Q: What does DFT (PBEsol) give for MnTiSb2 in P-3m1 (spins up-up-down)?
A: The net spin moment is 0.28 Bohr magnetons per atom.

In experiments on unstrained MnFe2Si (L2_1, Fm-3m), the saturation moment per atom is 0.44 μB.
Task: estimate the DFT (PBEsol) result for MnFe2Si in Fm-3m, No. 225 ((001) in-plane biaxial strain of -2%).
Answer: net spin moment 0.75 Bohr magnetons per atom